We ran r2SCAN+U on orthorhombic CoBi₂O₅ (Cmc2₁) and found that its volumetric mass density is 7.81 g cm⁻³ and its energy relative to competing phases is 95 meV/atom. When GdZr2Ir3Sb3 (Imm2) is calculated with r²SCAN, the volumetric mass density is 10.75 g cm⁻³, the energy relative to competing phases is 48 meV/atom, the cohesive energy per atom is 5.95 eV atom⁻¹ and the density of states at the Fermi level is 0.64 per eV per atom. We ran r²SCAN on Nb4CoSi (P4/mcc) and found that its volumetric mass density is 7.97 g cm⁻³, its energy relative to competing phases is 25 meV/atom, its cohesive energy per atom is 6.20 eV atom⁻¹ and its density of states at the Fermi level is 0.87 per eV per atom. When orthorhombic CrMnCsTe₂ (Cccm) is calculated with r²SCAN, the volumetric mass density is 5.15 g cm⁻³, the energy relative to competing phases is 19 meV/atom and the cohesive energy per atom is 3.17 eV atom⁻¹. We ran r2SCAN+U on La2CoRuO6 (R-3) and found that its volumetric mass density is 7.17 g cm⁻³ and its energy relative to competing phases is 11 meV/atom. We ran r²SCAN on NbW (Pm-3m) and found that its volumetric mass density is 13.66 g cm⁻³, its energy relative to competing phases is 24 meV/atom and its density of states at the Fermi level is 0.58 per eV per atom. When GdReO4Cl2 (C2/m) is calculated with r²SCAN, the volumetric mass density is 4.20 g cm⁻³, the energy relative to competing phases is 21 meV/atom and the cohesive energy per atom is 5.41 eV atom⁻¹. When LiMn2FeO4 (I-42m) is calculated with r2SCAN+U, the volumetric mass density is 4.04 g cm⁻³ and the energy relative to competing phases is 13 meV/atom. When monoclinic AuPdRbCl₄ (P2₁/m) is calculated with r2SCAN+rVV10, the volumetric mass density is 4.40 g cm⁻³, the energy relative to competing phases is 88 meV/atom and the cohesive energy per atom is 3.08 eV atom⁻¹. In the lab, MnO (Fm-3m) shows a density of 5.46 g/cm³ (298 K) and a cohesive energy of 915.1 kJ/mol (298 K). When triclinic MnO (P1̄) is calculated with r²SCAN, the volumetric mass density is 3.62 g cm⁻³ and the cohesive energy per atom is 4.78 eV atom⁻¹. When rhombohedral TiMn₂NiO₆ (R3) is calculated with r2SCAN+U, the volumetric mass density is 5.12 g cm⁻³ and the energy relative to competing phases is 30 meV/atom. When monoclinic PtSiS (P2₁) is calculated with r²SCAN, the volumetric mass density is 8.51 g cm⁻³, the energy relative to competing phases is 26 meV/atom and the cohesive energy per atom is 5.24 eV atom⁻¹.